DFT results

Task: estimate the r2SCAN+U result for Pu2F5 (Ibam, #72).
Answer: 6d orbital population per Pu atom (occupied states) 0.8, centre of gravity of the occupied Pu 6d states with respect to the Fermi energy -8.51 eV, 5f orbital population per Pu atom (occupied states) 5.6, centre of gravity of the occupied Pu 5f states with respect to the Fermi energy -1.52 eV, 2p orbital population per F atom (occupied states) 5.5 and centre of gravity of the occupied F 2p states with respect to the Fermi energy -7.89 eV

Task: estimate the hybrid DFT (HSE06) result for Ce2NiS4 (P21/m).
Answer: calculated energy band gap 0.00 eV

Task: estimate the DFT (r2SCAN) result for Cu2Ag7 (I4/mmm).
Answer: average Bader charge of Cu 0.05 e and average Bader charge of Ag -0.01 e

Task: estimate the DFT (r2SCAN) result for Zr2Pd4In3 (P-3m1, #164).
Answer: wavelength of the reflectance dip 630 nm and reflectivity at the dip wavelength 44 %

Q: What does DFT (r2SCAN) give for Au4ZnIn2Sn3 (P3m1, #156)?
A: The partial DOS of Au 5d states at E_F per eV and Au atom is 0.095, the partial DOS of Zn 3d states at E_F per eV and Zn atom is 0.005, the partial DOS of In 5s states at E_F per eV and In atom is 0.12, the partial DOS of In 5p states at E_F per eV and In atom is 0.32, the partial DOS of Sn 5s states at E_F per eV and Sn atom is 0.10 and the partial DOS of Sn 5p states at E_F per eV and Sn atom is 0.40.

Q: What does DFT (r2SCAN) give for Ba3Zn2Si2 (C2/m) (remark: metallic, and in good metals electrons carry most of the heat)?
A: The ratio of bulk modulus to shear modulus is 2.23, the longitudinal acoustic velocity is 3.13 km s⁻¹, the shear-wave speed c_s is 1.66 km s⁻¹, the average speed of sound is 1.86 km s⁻¹, the Debye temperature is 177 K and the minimal lattice thermal conductivity (k_min) is 0.37 W/m·K.

Q: What does DFT (r2SCAN) give for Ti3Ge (Pmmn, #59)?
A: The interband part of Im ε(ω) at a photon energy of 0.5 eV is 72, the interband part of Im ε(ω) at a photon energy of 0.75 eV is 48, the interband part of Im ε(ω) at a photon energy of 1 eV is 36, the interband part of Im ε(ω) at a photon energy of 1.25 eV is 30, the interband part of Im ε(ω) at a photon energy of 1.5 eV is 27 and the interband part of Im ε(ω) at a photon energy of 2 eV is 22.

Q: What does DFT (r2SCAN) give for YbNiGa4 (Cmcm, #63)?
A: The spectral extent of optical hyperbolicity is 0.00 eV and the average interband dielectric loss factor ε″ over the 800–2500 nm band is 56.

Task: estimate the r2SCAN+rVV10 result for C9H5BrO2 (P21, #4).
Answer: bandgap pressure coefficient α_P -84.5 meV/GPa, calculated hydrostatic deformation potential of the gap (dE_g/dlnV) 1.15 eV, calculated direct-gap volume deformation potential a_V 0.78 eV and K 13.6 GPa

Q: What does DFT (r2SCAN) give for LaRh3 (R-3m, #166)?
A: The interband part of Im ε(ω) at a photon energy of 0.5 eV is 83, the interband part of Im ε(ω) at a photon energy of 0.75 eV is 59, the interband part of Im ε(ω) at a photon energy of 1 eV is 49, the interband part of Im ε(ω) at a photon energy of 1.25 eV is 47, the interband part of Im ε(ω) at a photon energy of 1.5 eV is 44 and the interband part of Im ε(ω) at a photon energy of 2 eV is 29.

Q: What does hybrid DFT (HSE06) give for Pb2O3 (R-3c)?
A: The calculated energy band gap is 1.33 eV.

Q: What does DFT (r2SCAN) give for K3ReClF6 (P4/mbm)?
A: The valence band edge splitting ΔE_v between spin channels is 2.15 eV and the conduction band edge splitting ΔE_c between spin channels is 1.45 eV.